DFT results

Formula & Symmetry & Case & Method & Remark & Result & experiment \\
\hline
UCo₄Sn & F-43m & uniaxially strained by +1.5% along [111] & r2SCAN & - & DOS within ~0.2 eV of EF 1.094 states/eV per atom; energy difference ΔE with respect to the unstrained lattice 1.868 meV per atom; uniaxial tensile stress (negative in compression) 2.867 GPa & - \\
BaPdLiGa & R3m & - & optPBE-vdW & - & DOS within ~0.2 eV of EF 0.787 states/eV per atom; mean carrier speed at the Fermi energy 3.298 10⁵ m/s & - \\
CuCN2 & R-3m & -1.5% uniaxial strain along [0001] & r2SCAN & - & DOS within ~0.2 eV of EF 0.473 states/eV per atom; mean carrier speed at the Fermi energy 3.997 10⁵ m/s; energy difference ΔE with respect to the unstrained lattice 2.160 meV per atom; uniaxial tensile stress (negative in compression) -4.490 GPa & - \\
ZnSiSe & P3m1 & at 1 GPa & WC & - & DOS within ~0.2 eV of EF 0.312 states/eV per atom; mean carrier speed at the Fermi energy 8.900 10⁵ m/s & - \\
RuCo3 & P-6m2 & - & PBEsol & - & DOS within ~0.2 eV of EF 1.010 states/eV per atom; mean carrier speed at the Fermi energy 3.403 10⁵ m/s; DOS spin polarization near EF -20.88 %; maximum site-projected spin moment 1.612 μB; MAE (positive for easy axis) -0.063 meV per atom; E_MCA/V (easy axis positive) -0.897 MJ/m³ & - \\
Ti₃S₂SeTe₃ & R3 & - & LDA & - & DOS within ~0.2 eV of EF 0.472 states/eV per atom & - \\
Ru6Ge2Si & P-62m & - & rMS-RPBEl & - & DOS within ~0.2 eV of EF 1.210 states/eV per atom & - \\
VCo₂Si₃ & R3m & uniaxially strained by +1.5% along [0001] & PBEsol & - & DOS within ~0.2 eV of EF 0.410 states/eV per atom; energy difference ΔE with respect to the unstrained lattice 2.260 meV per atom; uniaxial tensile stress (negative in compression) 3.980 GPa & - \\
TaSn₂SSe₅ & P3m1 & biaxial ε∥ = -2.25%, (0001) plane & r2SCAN+D3(BJ) & - & DOS within ~0.2 eV of EF 0.244 states/eV per atom; energy difference ΔE with respect to the unstrained lattice 12.53 meV per atom; average in-plane stress (tensile positive) -3.788 GPa & - \\
SnCd4Se2Te3 & R3m & on the lattice of SnGe4Se2Te3 & PBEsol & doubtful & DOS within ~0.2 eV of EF 0.142 states/eV per atom & - \\
Al₈Pb & I4/mmm & constrained to the Al₈Ge lattice & r2SCAN+rVV10 & - & DOS within ~0.2 eV of EF 0.383 states/eV per atom & - \\
TiB (titanium monoboride) & Pnma & - & PBEsol & - & DOS within ~0.2 eV of EF 0.498 states/eV per atom & - \\
Ir₂CoAl₃ & P4/mmm & - & LDA (VWN) & - & DOS within ~0.2 eV of EF 0.299 states/eV per atom; maximum site-projected spin moment 0.000 μB & - \\
Ni₅Cu & P-6m2 & - & optB88-vdW & - & DOS within ~0.2 eV of EF 1.685 states/eV per atom; DOS spin polarization near EF -77.10 %; maximum site-projected spin moment 0.594 μB & - \\
L12 Fe₃Ga & - & - & PBEsol & - & DOS within ~0.2 eV of EF 0.559 states/eV per atom; mean carrier speed at the Fermi energy 2.665 10⁵ m/s; DOS spin polarization near EF -5.52 %; Voigt–Reuss–Hill shear modulus 67.10 GPa; aggregate Young's modulus Y (VRH) 180.0 GPa; second-order elastic constant C11 218.3 GPa & - \\
CoIr₃ & Pm-3m & biaxial ε∥ = +1.2%, (001) plane & WC & - & DOS within ~0.2 eV of EF 1.461 states/eV per atom; mean carrier speed at the Fermi energy 3.931 10⁵ m/s & - \\
FeAs (iron arsenide) & I4₁md & - & r2SCAN+rVV10 & - & DOS within ~0.2 eV of EF 0.758 states/eV per atom; mean carrier speed at the Fermi energy 3.145 10⁵ m/s; DOS spin polarization near EF -36.46 %; maximum site-projected spin moment 2.459 μB & FeAs (MnP type, Pnma): ordered moment = 0.51 μB (for Fe, double helix) \\
MgIrRuFeC & Pmmm & - & HSE06 & not the ground state & DOS within ~0.2 eV of EF 0.239 states/eV per atom; DOS spin polarization near EF -37.22 %; Voigt–Reuss–Hill shear modulus 104.5 GPa; aggregate Young's modulus Y (VRH) 268.6 GPa; maximum site-projected spin moment 3.146 μB; isotropic Poisson ratio (VRH) 0.285 & - \\
MgNiGa & I4mm & - & LDA & - & DOS within ~0.2 eV of EF 0.373 states/eV per atom; mean carrier speed at the Fermi energy 6.059 10⁵ m/s & - \\
NiB₄ & R-3m & biaxial ε∥ = +0.8%, (0001) plane & LDA & - & DOS within ~0.2 eV of EF 0.177 states/eV per atom; energy difference ΔE with respect to the unstrained lattice 1.189 meV per atom; average in-plane stress (tensile positive) 3.433 GPa & - \\
TiWMn & I4mm & +2% (110) biaxial strain, out-of-plane dimension fixed & PBEsol & - & DOS within ~0.2 eV of EF 0.449 states/eV per atom; mean carrier speed at the Fermi energy 5.130 10⁵ m/s; energy difference ΔE with respect to the unstrained lattice 16.59 meV per atom; average in-plane stress (tensile positive) 9.480 GPa & - \\
Pd5ZnAl2 & Cmmm & - & LDA & - & DOS within ~0.2 eV of EF 0.188 states/eV per atom & - \\
Co3Ni2Cu2 & R3m & at 9 GPa & r2SCAN & - & DOS within ~0.2 eV of EF 0.750 states/eV per atom; DOS spin polarization near EF -65.16 %; maximum site-projected spin moment 1.864 μB & - \\
MnPt7Si2 & I4/mmm & -2% uniaxial strain along [001] & r2SCAN & - & DOS within ~0.2 eV of EF 0.396 states/eV per atom; DOS spin polarization near EF -4.61 %; maximum site-projected spin moment 4.087 μB & - \\